AgCuCdSiTe4 (space group I-4) was studied in r2SCAN+rVV10 with HSE06 band edges (remark: only lower bounds), where its p-type limit of E_F − E_V equals 0.03 eV and its n-type Fermi-level limit below the conduction band edge equals 0.80 eV. the (100) TiSn2O4 surface (space group P42/mbc) (terminated by Sn (out of SnO2), with 2 O (out of SnO2) and Sn beneath, from the bulk band edges) was studied in DFT-HSE06, where its electron affinity (EA) equals 2.76 eV. Within DFT-r2SCAN, a vacant oxygen site adjacent to a silicon atom occupying a scandium lattice site (Va_O–Si_Sc) in cubic scandium oxide (space group Ia-3) is found to have a (+3/+2) thermodynamic transition level above the valence band edge of 2.90 eV, a (+2/+1) thermodynamic transition level above the valence band edge of 3.37 eV, a (+1/-1) thermodynamic transition level above the valence band edge of 3.95 eV and a (-1/-3) thermodynamic transition level above the valence band edge of 4.41 eV. Within r2SCAN with HSE06 band edges, interstitial tellurium (Te_i) in BaTe4O9 (space group C2/c) (under the most favorable growth conditions for the defect) (remark: further charges may be stable) is found to have a defect formation energy ΔH_D,q (q = +4, E_F = E_V) of -2.88 eV, a defect formation energy ΔH_D,q (q = +3, E_F = E_V) of -1.74 eV, a defect formation energy ΔH_D,q (q = +2, E_F = E_V) of -0.76 eV, a defect formation energy ΔH_D,q (q = +1, E_F = E_V) of 0.85 eV, a defect formation energy ΔH_D,q (q = 0, E_F = E_V) of 2.60 eV and a defect formation energy ΔH_D,q (q = -1, E_F = E_V) of 6.14 eV.